[rev-vdW-DF2] adsorbed cyclo-CH(O)CHCH2CH2CHCH on the (211) surface of rhodium: shortest bond from adsorbate O to surface Rh = 1.94 Å, shortest bond from adsorbate C to surface Rh = 2.13 Å, O-C bond length within the adsorbate = 1.41 Å, longest C-C bond length within the adsorbate = 1.53 Å